## ZnMn₃N (space group Pm3̄m, no. 221)
PBEsol results
formation energy: -0.31 eV/atom

## Bi₂ZnBa₂ (space group Ibam, no. 72)
RPBE results
remark: doubtful: it includes the strain energy of another functional's geometry
formation energy: -0.73 eV/atom